[DFT-PBE] Mo2 Nb1 W2 [I4mm, No. 107], Pb on the Mo site (next to 4 Nb and 4 W), 10% Pb-doped: near-Fermi-level density of states (DOS, window half-width ≈ 0.4 eV) = 0.568 states/eV per atom
[DFT (LDA)] Cr1 Ge1 Te3, sheet: ionisation energy = 4.97 eV
[DFT-PBE] Ru3Ir [Imm2], (100) surface, 6.7 Å film: computed energy gap = 0.00 eV
[DFT-PBEsol] Co1 Ru1 Si2 [P21, No. 4], (100) facet, slab thickness = 4.6 Å: near-Fermi-level density of states (DOS, window half-width ≈ 0.2 eV) = 0.936 states/eV per atom, maximum site-projected spin moment = 0.000 μB
[DFT-PBE] Al4 Cu1 Ni3 [R-3m, No. 166] (remark: doubtful: it includes the strain energy of another functional's geometry): formation energy from the elements = -0.54 eV/atom
[r2SCAN+rVV10] Ge2 N3 Na1 [Cmc21, No. 36], (110) facet, slab thickness = 15.1 Å: computed lowest direct bandgap = 2.856 eV
[DFT-PBE] Os1 P4 Ru1 [P21/c, No. 14]: mean atomic volume = 15.0 Å³ per atom
[DFT-PBE] As2 Ga6 P3 Sb1 [P3m1, No. 156], neutral Ga antisite on the P site (site 2 of 3), supercell of 36 atoms (remark: doubtful): total magnetization of the cell = 0.422 μB, maximum site-projected spin moment = 0.035 μB
[DFT-PBE] CdHgTe2 [P-4m2]: mean atomic volume = 37.1 Å³ per atom
[MEAM (force field)] Fe3 Pd1 [Cmmm, No. 65], (010) facet, slab thickness = 8.4 Å: surface energy γ = 1.61 J/m^2
[DFT (LDA)] Al3 Nb1, (100) film, about 8 Å thick, with gallium in place of the outermost aluminum: computed energy gap = 0.00 eV
[PBE0@PBE] 3C-SiC [F-43m], (110) surface, 15.4 Å film, hydrogen-capped: computed lowest direct bandgap = 3.271 eV; vs expt.: bulk SiC (cubic, F-43m): smallest direct gap 6.0 eV (300 K)
[HSE06@PBE] Ba1 C1 O3 [Pnma, No. 62], (001) facet, slab thickness = 13.3 Å: ionisation energy = 5.49 eV
[DFT-PBEsol] Mg4 O5 Zn1 [C2/m, No. 12], (110) facet, slab thickness = 5.6 Å: ⟨d_NN⟩ = 1.932 Å, vertical distance between the film's topmost and bottommost nuclei = 5.093 Å, shortest interatomic distance = 1.866 Å
[DFT-PBE] Co1 P1 Zr2 [P21/m, No. 11], (010) facet, slab thickness = 7.3 Å: surface energy γ = 1.92 J/m^2
[DFT-PBEsol] N6 Nb2 Ta1 V3 [P31m, No. 157]: mean atomic volume = 11.6 Å³ per atom
[DFT-r2SCAN] Mg4 S3 Te1 [Amm2, No. 38]: maximum phonon frequency at Γ (simulation cell) = 354.1 cm^-1
[DFT-PBE] alpha-PbO2-type SnO2 [Pbcn], (010) surface, 5.8 Å film: ionisation energy = 7.35 eV; vs expt.: SnO2 (P42/mnm): ionisation energy 7.9 eV
[DFT (LDA)] Mo1 Te8 W3 [Pm, No. 6]: near-Fermi-level density of states (DOS, window half-width ≈ 0.4 eV) = 0.305 states/eV per atom
[DFT-PBEsol] Cd4 S3 Se2 Zn1 [R3m, No. 160]: formation energy from the elements = -0.59 eV/atom
[DFT-PBE] Na2FeO4 [Cmcm], neutral Na vacancy (6-fold site), 28-atom cell: total magnetization of the cell = 7 μB, maximum site-projected spin moment = 1.072 μB
[DFT-PBEsol] Ge1 Si1 Sn2 [R3m, No. 160], (11-20) facet, 4.3-Å-thick slab passivated with hydrogen: electron affinity (EA) = 3.22 eV
[DFT-PBE] ScInN2 [Cmmm], (010) surface, 11.5 Å film: electron affinity (EA) = 3.64 eV
[optB88-vdW] Li2FCl [P3m1], (11-20) surface, 14.2 Å film: computed lowest direct bandgap = 5.346 eV